Simulation summary

Crystal & Symmetry & Theory & Electric field gradient (EFG) Vzz at platinum nuclei [×10²¹ V/m²] & Asymmetry parameter η of the Pt EFG tensor \\
\hline
Au3PtPd8 & P-1, #2 & DFT-r2SCAN & -5.60 & 0.07 \\